{"formula": "tetragonal TcCrMnO6", "sg": "P42nm, tetragonal", "xc": "r2SCAN+U", "ΔEf [eV per atom]": -1.94}
{"formula": "monoclinic Lu2Mo3O12 (lutetium molybdate)", "sg": "C2/c, monoclinic", "xc": "DD-r2SCANH with spin-orbit coupling", "Eg^dir − Eg (DD-r2SCANH) [eV]": 0.05}
{"formula": "hexagonal Os3LuB2", "sg": "P6/mmm, hexagonal", "xc": "r²SCAN", "shear modulus μ [GPa]": 138, "Young's modulus [GPa]": 355}
{"formula": "K3FeF6", "sg": "Fm-3m", "xc": "r2SCAN+U", "remark": "the magnetic order is undecided", "magnetic moment [μB per atom]": 0.00}
{"formula": "rhombohedral Co10Ge3O16", "sg": "R-3m, rhombohedral", "xc": "r2SCAN+U+rVV10", "largest site-resolved magnetic moment [Bohr magnetons]": 2.62, "magnetization [T]": 0.47, "E(lowest non-FM order) − E(FM) [meV per magnetic atom]": -38}
{"formula": "tetragonal NaCsSiF6", "sg": "P4/nmm, tetragonal", "xc": "r²SCAN", "density [g/cc]": 3.28, "cohesive energy [eV per atom]": 4.63}
{"formula": "ilmenite sodium metabismuthate", "sg": "R-3, rhombohedral", "xc": "GGA-PBE", "magnetic moment [μB per atom]": 0.00}
{"formula": "tetragonal Sn2Pt13Co5", "sg": "P4/mmm, tetragonal", "xc": "GGA-PBE", "computed bandgap energy [eV]": 0.00}
{"formula": "rhombohedral BaAl2H8 (barium tetrahydroaluminate)", "sg": "R-3m, rhombohedral", "xc": "HSE", "computed bandgap energy [eV]": 4.85}
{"formula": "AuVS2", "sg": "R-3m", "xc": "r²SCAN", "shear modulus μ [GPa]": 31, "Young's modulus [GPa]": 81}
{"formula": "hexagonal IrSCl", "sg": "P63mc, hexagonal", "xc": "r2SCAN+rVV10", "volume per atom [Å³/atom]": 19.3}
{"formula": "CsCoBr3", "sg": "P63/mmc", "xc": "r2SCAN+U+rVV10", "density [g/cc]": 4.70, "decomposition energy (negative if stable) [meV atom⁻¹]": -23}
{"formula": "orthorhombic Mo2Fe2O5F3", "sg": "Amm2, orthorhombic", "xc": "r2SCAN+U", "volume per atom [Å³/atom]": 11.8}
{"formula": "tetragonal PtLiRb", "sg": "P4/nmm, tetragonal", "xc": "r²SCAN", "ΔEf [eV per atom]": -0.19}
{"formula": "cubic Ho3S4", "sg": "I-43d, cubic", "xc": "GGA-PBE", "remark": "4f levels left out", "computed bandgap energy [eV]": 0.00}
{"formula": "AlB2-type tantalum diboride", "sg": "P6/mmm, hexagonal", "xc": "r²SCAN", "ΔEf [eV per atom]": -0.68, "measured": "formation enthalpy -209.2 kJ/mol (298 K)"}
{"formula": "orthorhombic Cs2Se3", "sg": "Cmc21, orthorhombic", "xc": "r²SCAN", "ΔEf [eV per atom]": -1.00}
{"formula": "rhombohedral FeTlO2", "sg": "R3, rhombohedral", "xc": "HSE", "computed direct band gap [eV]": 3.17}
{"formula": "orthorhombic GaCo4CuSe6", "sg": "C222, orthorhombic", "xc": "r²SCAN", "magnetic moment [μB per atom]": 0.00}
{"formula": "tetragonal LiSi2B", "sg": "I-42d, tetragonal", "xc": "GGA-PBE", "volume per atom [Å³/atom]": 13.3}
{"formula": "H2Cl2O5", "sg": "Cmc21", "xc": "r2SCAN+D4", "magnetic moment [μB per atom]": 0.00}
{"formula": "orthorhombic MnLa3SrLiO8", "sg": "Amm2, orthorhombic", "xc": "r2SCAN+U", "ΔEf [eV per atom]": -3.20}
{"formula": "monoclinic CrSi2P2Cl2", "sg": "Cm, monoclinic", "xc": "r²SCAN", "computed bandgap energy [eV]": 0.91}
{"formula": "monoclinic Be5P4N10", "sg": "Cm, monoclinic", "xc": "GGA-PBE", "computed bandgap energy [eV]": 4.22}